Simulation summary

crystal, system, functional, remark, ΔE of reaction with adsorbates at infinite separation [eV]
reaction Ru(cyclo[C(C(CH3)2)CHCHC(CH3)CHCH])(chd)* → Ru(chd)* + cyclo[C(C(CH3)2)CHCHC(CH3)CHCH]* on Ru(10-11), "chd: 1,3-cyclohexadiene", rev-vdW-DF2, "this method puts whole depositions too far uphill; an adsorbate's ring lies on the surface, and has nearly left its metal", -0.41
CH3CCHC(a) → CH2CCHC(a) + H(a) on the Ir(100) facet, -, rev-vdW-DF2, not checked against measurements, -0.16